Computed values

Ru(0001) (clean surface), reaction Ru(tmm)(CO)3 → C7H5O3Ru* + H* (by C-H scission; Ru(tmm)(CO)3 = tricarbonyl(trimethylenemethane)ruthenium) at a full inhibitor layer of methanethiol (bound by MeSH → CH3S* + ½ H2; 6.3 per nm²), 1.57 nm² cell, gas at 10 Pa by transition-state theory on r2SCAN+rVV10 (remark: not checked against measurements; an unconfirmed saddle; the inhibitors move aside, over an unknown barrier; with estimated vibrations) => log10(ν / s⁻¹) of the reaction out of the adsorbed state at 250 °C 12.5, log10 k_fwd (k_fwd in s⁻¹, adsorbed reactant) at 250 °C -7.6
amorphous SiO2 with 4.1×10¹⁴ OH/cm², reaction O-H* + RuO4 → O-RuO3(OH)* at a full inhibitor layer of butylphosphonic acid (bound by BuPO3H2 + OH* → PC4H10O3* + H2O; 3.4 per nm²), less one molecule per cell,, 1.45 nm² cell, gas at 10 Pa by transition-state theory on r2SCAN+rVV10 (remark: not checked against measurements; an unconfirmed saddle; one patch of a glass that a learned potential made; the slab has a lower form; with estimated vibrations) => log10(ν / s⁻¹) of the reaction out of the adsorbed state at 250 °C 11.2, log10 k_fwd (k_fwd in s⁻¹, adsorbed reactant) at 250 °C -1.5
W(110) (clean surface), reaction [C8H20NSi]* + Hf(NMe2)4 → NMe2* + [C8H20NSi]Hf(NMe2)3* (Hf(NMe2)4 = tetrakis(dimethylamido)hafnium) at a full inhibitor layer of butyl(dimethylamino)dimethylsilane (bound by SiMe2(nBu)(NMe2) → SiC8H20N* + ½ H2; 2.0 per nm²), 1.48 nm² cell, gas at 10 Pa by transition-state theory on r2SCAN+rVV10 (remark: not checked against measurements; from a constrained structure, not a true saddle; with estimated vibrations) => log10(ν / s⁻¹) of the reaction out of the adsorbed state at 250 °C 8.5, log10 k_fwd (k_fwd in s⁻¹, adsorbed reactant) at 250 °C -17.9
clean (100)-oriented TiN surface, reaction MoCl5 → MoCl5* (between the inhibitors) at a full inhibitor layer of methanethiol (bound by MeSH → CH3S* + ½ H2; 6.2 per nm²), less one molecule per cell,, 1.78 nm² cell, gas at 10 Pa by transition-state theory on r2SCAN+rVV10 (remark: not checked against measurements; from a constrained structure, not a true saddle; its electronic state is in doubt; the adsorbed precursor is ionized, so this holds only at about one per cell; the top may be a constrained point on the way into the layer; with estimated vibrations) => log10(ν / s⁻¹) of the reaction out of the adsorbed state at 400 °C 12.2, log10 k_fwd (k_fwd in s⁻¹, adsorbed reactant) at 400 °C 11.7